{"compound": "Pt6 cluster adsorbed on the bare theta-TaN(0001) surface with Ta termination", "system": "lowest form found, unreacted with the surface", "method": "RPBE", "remark": "the same calculation in r2SCAN+rVV10 missed its lab check; a larger cell may hold a lower, longer shape", "binding energy per atom against isolated adatoms (positive if bound) [eV]": -0.26, "energy to detach one atom as an isolated adatom [eV]": -0.95, "energy per atom relative to the bulk metal [eV]": -1.41, "binding energy per atom against free atoms (positive if bound) [eV]": 6.24, "energy to split into adsorbed clusters of 4 and 2 atoms [eV]": -0.86, "energy to split into adsorbed clusters of 3 and 3 atoms [eV]": -0.89}
{"compound": "Si", "space_group": "Fd-3m, no. 227", "system": "substitutional Ga on the Si site at the (111) extrinsic stacking fault, charge 0, with its carrier, as in a heavily doped crystal", "method": "r2SCAN (VASP)", "relaxation volume (far from the fault) [Å³]": 2.6}
{"compound": "SiOCH model surface of methylated a-SiO2 (2.8 Si-CH3/nm², 1.4 OH/nm²)", "system": "reaction O-H* + Ru(cymene)(chd) → O-Ru(chd)(cymene·H)* (Ru(cymene)(chd) = (1,3-cyclohexadiene)(p-cymene)ruthenium), 1.45 nm² cell, gas at 10 Pa", "method": "transition-state theory on rev-vdW-DF2//r2SCAN+rVV10", "remark": "this method missed its lab check on sticking probabilities; a lower path may exist; one patch of a glass that a learned potential made; the slab may have a lower form; with estimated vibrations", "log10 of the rate constant of the reaction from the adsorbed state in s⁻¹ (250 °C)": -2.4}
{"compound": "elementary step CH3C(CH)N* + O* → CH3C(C)N* + OH* on Mo(321)", "method": "optB88-vdW//rev-vdW-DF2", "remark": "not checked against measurements", "reaction energy (each species adsorbed separately) [eV]": 0.58}
{"compound": "O vacancy near the interface of HfO2/SiO2 on Si(001)", "system": "4.5 Å into the amorphous HfO2 from interface 2, the first interface of SiO2 with HfO2, at a site bonded to 3 Hf", "method": "HISS", "remark": "one site in one model; shallow levels aren't counted; a lower structure may be missing", "stable charge across the gap of Si [e]": 2}
{"compound": "gaseous triethylindium (InEt3)", "system": "In atom (bonded to 3 C), isolated molecule", "method": "HSE06 ΔSCF on r2SCAN+rVV10 geometries", "remark": "its lab check passed, but lacked some of these elements; its calibration, in a metal, may not carry over", "core-level In 3d5/2 binding energy (from the vacuum level, calibrated to one measured line) [eV]": 450.14}
{"compound": "O_i in low-density a-InGaZnO4 (ρ = 4.75 g/cm³)", "system": "at a site where it rests at charge 0 as a peroxide ion, with O bonded to Ga at 1.91 Å, In at 2.21 Å, and O bonded to Zn at 2.06 Å, In at 2.22 Å, Fermi level at the conduction band minimum, against ½O2", "method": "HSE06", "remark": "a learned potential made the glass; not checked against measurements, and a related check on crystals missed; a single hole may be bound too weakly; one site in one model; a lower form of another sort isn't counted", "formation energy (charge -1) [eV]": -0.06}
{"compound": "H2O* + I* → HI* + OH* on Si-terminated Mo3Si(110)", "method": "rev-vdW-DF2", "remark": "this method missed its lab check", "activation barrier from the separately adsorbed reactants [eV]": 0.80}
{"compound": "the reaction CHOH* → CH* + OH* on Ru(10-11)", "method": "rev-vdW-DF2", "remark": "this method missed its lab check", "activation barrier from the adsorbed reactant [eV]": 0.27}
{"compound": "interstitial N in a stack of amorphous SiO2 between Ru(0001) electrodes with 1.1 more O per nm²", "system": "1.0 Å from the electrode's outer plane at interface 1, 10.5×10¹³ per cm²", "method": "HSE06", "remark": "one site in one model; run without spin; only its sign was checked against measurements", "shift of the electron barrier (positive if the effective work function rises) [eV]": 0.09}
{"compound": "amorphous Ga-Zn mixed oxide with a molar Ga-to-Zn ratio of 1:1", "system": "Zn atom (neighbours O at 1.91, 1.93, 1.96 and 2.00 Å; nearest metal Ga at 3.10 Å; 7.06 Å from the defect) at an O vacancy holding one H (charge 0; as H on metal; the missing O was bonded to 1 Ga and 3 Zn; nearest metals Zn at 1.7 Å, Zn at 2.0 Å, Ga at 2.2 Å, Zn at 2.3 Å and Ga at 3.3 Å)", "method": "HSE06 on r2SCAN geometries", "remark": "not checked against measurements; a learned potential made the glass; the isotropic part lacks core polarization; this form is never the stable one in HSE06", "isotropic ⁶⁷Zn hyperfine coupling [MHz]": 7.1, "principal ⁶⁷Zn hyperfine value (smallest in size) [MHz]": 6.5, "principal ⁶⁷Zn hyperfine value (middle in size) [MHz]": 6.7, "principal ⁶⁷Zn hyperfine value (largest in size) [MHz]": 8.0}
{"compound": "Si-C bond-breaking step in wet etching of low-k SiCOH (modeled by the Si(OH)2F-CH3 cluster) by aqueous OH⁻", "system": "3 further explicit waters, etchant at 1 mol/L, associative path", "method": "r2SCAN-D4/SMD//B3LYP-D4", "remark": "this method missed its lab check", "Gibbs energy of the reactant complex relative to the separated reactants (25 °C) [kJ/mol]": -19.5, "Gibbs energy of the first transition state relative to the separated reactants (Si-O forms and H transfer, 25 °C) [kJ/mol]": 32.5, "Gibbs energy of the intermediate relative to the separated reactants (adduct, 25 °C) [kJ/mol]": 4.3, "Gibbs energy of the second transition state relative to the separated reactants (Si-C breaks and 2 H transfers, 25 °C) [kJ/mol]": 113.6, "Gibbs energy of the product complex relative to the separated reactants (25 °C) [kJ/mol]": -111.7}
{"compound": "α-Al2O3", "space_group": "R-3c", "system": "C on O's site next to a vacancy of O, in its lowest form at each charge", "method": "HSE06", "remark": "the supercell may bias an open shell's anisotropy; its two charges lie on unlike sites or axes; not checked against measurements", "transition level above the valence band top at a hydrostatic volume change of -1.5% (+2/+1) [eV]": 2.951, "transition level above the valence band top at a hydrostatic volume change of +1.5% (+2/+1) [eV]": 2.790, "transition level above the valence band top at -2% biaxial strain in the (001) plane (+2/+1) [eV]": 2.909, "transition level above the valence band top at +2% biaxial strain in the (001) plane (+2/+1) [eV]": 2.633, "transition level above the valence band top at -1% strain under uniaxial stress along [100] in the most favourable orientation (+2/+1) [eV]": 2.892, "transition level above the valence band top at +1% strain under uniaxial stress along [100] in the most favourable orientation (+2/+1) [eV]": 2.852}
{"compound": "prereaction complex for gas-phase formation of SiBr3NHNH2 and HBr from SiBr4 and N2H4 by protonolysis", "system": "singlet", "method": "PW6B95-D3(BJ)//ωB97X-D3(BJ)", "remark": "not checked against measurements", "enthalpy at 298 K relative to the separated reactants [kJ/mol]": -28.5}
{"compound": "single Co atom on freestanding 1H-MoSe2 monolayer with one Se vacancy in the top Se layer", "method": "RPBE on r2SCAN+rVV10 geometries", "remark": "not checked against measurements", "barrier to pass through the sheet from where it lands (from above) [eV]": 2.27, "barrier to pass through the sheet from where it lands (from below) [eV]": 0.71}
{"compound": "Ta(CH3O) adsorbed on Si-terminated TaSi2(10-12)", "method": "rev-vdW-DF2", "remark": "this method missed its lab check", "formation energy (against Ta(s), CH4(g), H2O(g) and H2(g)) [eV]": -0.34}
{"compound": "hcp Co", "system": "vacancy-mediated Ru diffusion on the Co sublattice, path: the lowest for long-range travel", "method": "RPBE", "migration barrier [eV]": 0.83}
{"compound": "amorphous Ga-Zn mixed oxide with a molar Ga-to-Zn ratio of 1:5", "system": "O atom (bonded to 1 Ga and 2 Zn at 1.81 to 1.96 Å), defect-free, quenched sample 1", "method": "HSE06 on r2SCAN geometries", "remark": "such values missed their lab check; a learned potential made the glass; the sign means little, as η is near 1", "quadrupole coupling C_Q of ¹⁷O [MHz]": -4.82}
{"compound": "zinc blende GaAs", "system": "Si dopant on an As site, charge -1, no free-carrier scattering", "method": "HSE06 (partly with r2SCAN force constants) + T-matrix and Boltzmann transport", "remark": "the same calculation in r2SCAN missed its lab check on dopants that give free carriers; the defect's scattering is probably a little low", "lattice thermal conductivity at 300 K (1e17 defects/cm³) [W/(m K)]": 46.2, "lattice thermal conductivity at 300 K (1e18 defects/cm³) [W/(m K)]": 46.1, "lattice thermal conductivity at 300 K (1e19 defects/cm³) [W/(m K)]": 45.2, "lattice thermal conductivity at 300 K (1e20 defects/cm³) [W/(m K)]": 39.2, "lattice thermal conductivity at 300 K (1e21 defects/cm³) [W/(m K)]": 22.7}
{"compound": "β-Si3N4", "space_group": "P63/m", "system": "Hf on Si's site next to Si on N's site, charge +4, Cs symmetry, atom: the defect's Si, with 4 N and 1 Si as neighbours", "method": "r²SCAN", "remark": "further local modes may be missing", "on-site force constant (stiffest axis, with all other atoms held) [eV/Å²]": 51.8, "on-site force constant (middle axis, with all other atoms held) [eV/Å²]": 31.1, "on-site force constant (softest axis, with all other atoms held) [eV/Å²]": 22.5}
{"compound": "CuAu-type In0.5Ga0.5As", "system": "As monovacancy next to a H interstitial, In and Ga in alternate (001) planes (the real alloy is mostly random), charge 0, Cs symmetry, local vibrational mode: the 3rd highest of 3, a bend or wag of H across its bond to Ga", "method": "r²SCAN", "remark": "the structure may be metastable in r2SCAN", "share of the mode's kinetic energy (on the defect's H)": 0.96, "angle of the motion from the c axis (for the defect's H) [degrees]": 34}
{"compound": "amorphous Al2O3 film on amorphous InGa3Zn2O8", "system": "O atom (bonded to 1 Ga at 1.88 Å, 1 Zn at 1.99 Å and 1 In at 2.17 Å; 4.3 Å into the amorphous InGa3Zn2O8 from the interface) in a stack", "method": "r2SCAN ΔSCF on HSE06 geometries", "remark": "atoms' shifts narrowly missed their lab check; one small model of the interface", "core-level O 1s binding-energy shift (relative to the mean line inside the amorphous InGa3Zn2O8) [eV]": -0.44}
{"compound": "the gas-phase dissociation CH2OH → HCHO + H", "system": "parent molecule: hydroxymethyl radical", "method": "CCSD(T)//ωB97X-D3(BJ)", "remark": "not checked against measurements", "bond dissociation energy at 0 K [eV]": 1.21}
{"compound": "H loss from SiH3I* to give SiH2I* and H* on Si-terminated C49-TiSi2(021) (a axis shortest, b axis longest)", "method": "harmonic transition-state theory on RPBE//rev-vdW-DF2", "remark": "it probably has a faster way to split; further bonds break past the saddle; the reactant is unbound in this method, so this means little", "log10 of the forward rate constant in s⁻¹ (200 °C)": 12.0, "log10 of the forward rate constant in s⁻¹ (300 °C)": 12.1, "log10 of the forward rate constant in s⁻¹ (400 °C)": 12.1}